Re1 Se4 W1 (space group P-6m2) by PBEsol -> DOS near E_F (about ±0.2 eV) 0.564 states/eV per atom, largest local magnetic moment (spin contribution) 0.000 μB
Ti4ZnGeC2 (space group P-6m2), +2% biaxial strain in the (10-10) plane by PBEsol -> DOS near E_F (about ±0.2 eV) 0.513 states/eV per atom
N4 Ti3 Zr1 (space group R-3m) by LDA -> DOS near E_F (about ±0.2 eV) 0.405 states/eV per atom
La2FeScO6 (space group P4/mmm), at 5 GPa by PBE -> DOS near E_F (about ±0.2 eV) 0.407 states/eV per atom, spin polarization near the Fermi level -77.81 %
C1 Ge2 Si3 (space group P3m1), biaxially strained by +0.75% in the (0001) plane by PBEsol (remark: doubtful) -> DOS near E_F (about ±0.2 eV) 0.131 states/eV per atom
Ge2 Pd6 Si1 (space group P-6), biaxially strained by +1% in the (0001) plane by revPBE -> DOS near E_F (about ±0.2 eV) 0.218 states/eV per atom
Ge2 Pb1 Si1 (space group P3m1), under uniaxial strain of -0.75% in the [0001] direction by PBE -> DOS near E_F (about ±0.2 eV) 0.145 states/eV per atom, strain energy per atom 0.514 meV per atom, σ (uniaxial, tension positive) -0.707 GPa
L12 TiZn3 by PBEsol -> DOS near E_F (about ±0.2 eV) 0.776 states/eV per atom, mean magnitude of the group velocity on the Fermi surface 3.580 10⁵ m/s, G_VRH 48.56 GPa, Young's modulus (Voigt–Reuss–Hill average) 127.7 GPa, C11 142.3 GPa, C12 101.3 GPa
O6 Pb2 Ta1 Ti1 (space group Fm-3m), under 4 GPa by r²SCAN -> DOS near E_F (about ±0.2 eV) 0.286 states/eV per atom
C1 Li6 S1 (space group P-6m2) by PBEsol -> DOS near E_F (about ±0.2 eV) 0.109 states/eV per atom
N3 Nb1 Ti2 (space group P-3m1), under uniaxial strain of -0.75% in the [0001] direction by LDA (VWN) -> DOS near E_F (about ±0.2 eV) 0.448 states/eV per atom
Al1 In1 Pt1 (space group F-43m), biaxially strained by +1.2% in the (001) plane by LDA -> DOS near E_F (about ±0.2 eV) 0.377 states/eV per atom, mean magnitude of the group velocity on the Fermi surface 10.91 10⁵ m/s, strain energy per atom 2.615 meV per atom, average in-plane stress (tensile positive) 1.728 GPa